With transition-state theory on r2SCAN+rVV10 (no better than guessing on published processes), we obtain for the initial uptake of MoO2Cl2 with no inhibitor on TiSi₂(001) (C54, bare) vs. HfO₂ (amorphous, 6.7 OH/nm²) (precursor pressure at the surface 10 Pa) (remark: this method missed its lab check on sticking probabilities; first steps on ideal surfaces, not a film's selectivity; one patch of a glass that a learned potential made; the slab has a lower form; this approach missed its lab check on selectivity; uptake on TiSi2(001) may be too high) an orders of magnitude in uptake-rate ratio, TiSi₂(001) over HfO₂, at 250 °C of 0.0, an orders of magnitude in uptake-rate ratio, TiSi₂(001) over HfO₂, at 400 °C of 0.0 and an orders of magnitude in uptake-rate ratio, TiSi₂(001) over HfO₂, at 550 °C of 0.0.